First-principles data

When a single O vacancy near where Al2O3 meets the As-terminated (001) face of In0.5Ga0.5As (5.2 Å into the amorphous Al2O3 from interface 1, the upper As-terminated (001) face of In0.5Ga0.5As against Al2O3, at a site bonded to 3 Al) is calculated with HISS (remark: one site in one model; the glass itself may hold the carrier; the same calculation in HSE06 missed its lab check), the (+1/0) charge transition level above the VBM of In0.5Ga0.5As is 0.64 eV.